Simulation summary

When Ba2CaUO6 in P21/c is calculated with DFT (r2SCAN), the energy of formation is -3.39 eV/atom. When Ba2CaUO6 (perovskite type) is measured, the formation enthalpy is -3295.8 kJ/mol (298.15 K, solution calorimetry).
When MoMn in Pm-3m is calculated with DFT (r2SCAN), the net moment is 0.71 μB/atom.